At the SevenNet-l3i5 (machine-learned potential) level, HfZr (R-3m) shows a frequency of the lowest Γ-point optical mode (negative values denote imaginary frequencies) of 64.38 cm⁻¹. At the DFT-PBE level, tetragonal γ-AlLiO2 (+1.6% biaxial strain parallel to (001), zero out-of-plane strain) shows a calculated smallest valence-to-conduction band gap at the same k-point of 4.319 eV.